{"compound": "LaScMnGe2", "space_group": "I-4m2", "method": "r²SCAN", "mean Bader basin volume (La) [Å³]": 23.6, "mean Bader basin volume (Sc) [Å³]": 12.1, "mean Bader basin volume (Mn) [Å³]": 18.2, "mean Bader basin volume (Ge) [Å³]": 27.5}
{"compound": "Mg3TcH7", "space_group": "P63/mmc", "method": "r²SCAN with spin–orbit coupling", "r2SCAN gap with the coupling [eV]": 2.97}